Crystal & Symmetry & System & Theory & Result \\
\hline
tetragonal Hf3GeO8 & #121 & face: (0 0 1) & r2SCAN+rVV10 & (001) surface energy (lowest-energy termination) 1.56 J m-2 \\
chalcopyrite cadmium germanium arsenide & - & - & r2SCAN+rVV10 & (001) surface energy (lowest-energy termination) 0.777 J m-2 \\
hexagonal SrLa2Cu6 & #191 & face: (0 0 1) & r2SCAN meta-GGA & (001) surface energy (lowest-energy termination) 0.31 J m-2; electron work function ϕ of the (001) facet in its energetically favoured termination 2.81 eV \\
CaZnF4 & I41/a & - & r2SCAN meta-GGA & (001) surface energy (lowest-energy termination) 0.603 J m-2 \\
LaAgOTe & P4/nmm & - & r2SCAN+rVV10 & (001) surface energy (lowest-energy termination) 0.559 J m-2; electron work function ϕ of the (001) facet in its energetically favoured termination 5.50 eV \\
trigonal SrFeIrO6 & #149 & face: (0 0 1) & r2SCAN meta-GGA & (001) surface energy (lowest-energy termination) 0.75 J m-2 \\
monoclinic LiSnTe2 & #15 & face: (0 0 1) & r2SCAN+rVV10 & (001) surface energy (lowest-energy termination) 0.36 J m-2; electron work function ϕ of the (001) facet in its energetically favoured termination 4.92 eV \\
Ti2GeC MAX phase & P63/mmc & face: (0 0 1) & r2SCAN meta-GGA & (001) surface energy (lowest-energy termination) 1.94 J m-2; electron work function ϕ of the (001) facet in its energetically favoured termination 5.55 eV \\
orthorhombic ruthenium diboride (RuB2) & #59 & face: (0 0 1) & r2SCAN meta-GGA & (001) surface energy (lowest-energy termination) 2.45 J m-2; electron work function ϕ of the (001) facet in its energetically favoured termination 4.85 eV \\
rhombohedral Sc3S2 & #166 & face: (0 0 1) & r2SCAN meta-GGA & (001) surface energy (lowest-energy termination) 1.33 J m-2 \\
trigonal SrNiTeO6 & #149 & face: (0 0 1) & r2SCAN+rVV10 & (001) surface energy (lowest-energy termination) 1.29 J m-2 \\
tetragonal CeSbS & #129 & face: (0 0 1) & r2SCAN+rVV10 & (001) surface energy (lowest-energy termination) 0.83 J m-2; electron work function ϕ of the (001) facet in its energetically favoured termination 4.37 eV \\
Ag2MgGeTe4 & I-42m & - & r2SCAN+rVV10 & (001) surface energy (lowest-energy termination) 0.337 J m-2 \\
zinc-blende magnesium telluride & - & - & r2SCAN meta-GGA & (001) surface energy (lowest-energy termination) 0.566 J m-2 \\
hexagonal Lu5Ge3 & #193 & face: (0 0 1) & r2SCAN meta-GGA & (001) surface energy (lowest-energy termination) 1.17 J m-2 \\
AgZn2InTe4 & I-42m & - & r2SCAN meta-GGA & (001) surface energy (lowest-energy termination) 0.337 J m-2 \\